Within DFT-HSE06, Si on C's site near the interface of nitrided SiO2 on the polar faces of 4H-SiC (0.7 Å into the 4H-SiC from interface 1, the Si face, (0001), of 4H-SiC against nitrided SiO2, at a site bonded to 4 Si) (remark: one site in one model; includes a wider rearrangement of the stack; this method missed its lab check) is found to have an ε(+2/+1) − E_VBM, 4H-SiC of 0.02 eV, a depth of the +2/+1 charge transition level below the conduction band edge of 4H-SiC of 3.11 eV, a (+2/+1) charge transition level above the VBM of amorphous SiO₂ of 2.57 eV, a (+2/+1) charge transition level below the CBM of amorphous SiO₂ of 4.90 eV, an ε(+1/0) − E_VBM, 4H-SiC of 1.35 eV and a depth of the +1/0 charge transition level below the conduction band edge of 4H-SiC of 1.79 eV. a C dangling bond (backed by three Si) with added OH near the interface of Al2O3 on 4H-SiC(0001) (1.1 Å into the 4H-SiC from interface 2, the C face, (000-1), of 4H-SiC against Al2O3) was studied in TASK (remark: one site in one model; a lower structure may be missing; the passivant also bonds to other atoms; the passivant doesn't stay bonded at the defect; the defect moves or rebonds away from this site; its depth differs with its charge; the same calculation in HSE06 missed its lab check), where its ε(+1/0) − E_VBM, 4H-SiC equals 0.22 eV.